compound & system & functional & remark & Hf 4f7/2 core-level shift with respect to the substrate line [eV] \\
\hline
clean monoclinic HfO$_2$(001) surface & surface Hf atom (bonded to 4 O and 2 H, and to Si of the adsorbate; 0.8 Å below the adsorbate-free surface's top heavy atom) beside intact adsorbed SiH4, coverage 0.95 × 10¹⁴ cm⁻² & HSE06 ΔSCF on r2SCAN+rVV10 geometries & its lab check passed, but had no case like this; the surface is metastable, as it has a lower form; at best metastable, as a reacted form is lower; a bond of the surface opens; less sure for a transition metal in a compound & -0.10 \\